First-principles data

compound  symmetry  case  functional  average lateral strain [%]
LuLaIr6B4  P6/mmm  +1.5% uniaxial strain along [0001]  PBE  -0.406